Computed values

Formula & Space group & Case & Functional & Remark & Energy of substitution [eV] \\
\hline
Sc3InO & R-3m & S substituting for O, 1 in 7 & LDA & doubtful: it includes the strain energy of another functional's geometry & 3.57 \\
Cu2CdSiS2Se2 & Fmm2 & Sb substituting for Se, 1 in 8 & PET-OMat-S+D3(BJ) (machine-learned potential) & - & 1.77 \\